Calculated properties

compound & symmetry & system & theory & remark & surface energy [J/m2] \\
\hline
Sr2GeO4 & Fddd & (010) surface, 5.2 Å film & MACE-MPA-0 (machine-learned potential) & - & 0.6 \\
Ru6Sc5Zr & Immm & (0 0 1) surface, 20.2 Å slab & BEEF-vdW & doubtful: it includes the strain energy of another functional's geometry & 1.9 \\
scheelite-type O4ScV & I41/a & (0 0 1) surface, 13.2 Å slab & HSE & - & 0.5 \\
ordered In0.2Ga0.8As0.4Sb0.6 & R3m & (11-20) surface, 4.3 Å slab & GGA-PBEsol & - & 0.5 \\